Computed values

strained cells' levels (r2SCAN, without spin-orbit coupling) run on rhombohedral BiSiSe3 in R-3, temperature: 600, bands: hse06, carriers: electrons, doping: 19 finished: electron deformation potential = 4.6 eV
r2SCAN+rVV10 run on trigonal HgBS in P-3m1 finished: current spin polarisation (positive for majority spin) = 0.00 %, rms group velocity of electrons at the Fermi energy = 7.98 10⁵ m/s, ρλ = 40.9 10⁻¹⁶ Ω m², (ρλ)_min (best transport axis) = 27.5 10⁻¹⁶ Ω m², Drude plasma frequency for E ∥ a = 4.17 eV, ω_p (E ∥ b) = 4.17 eV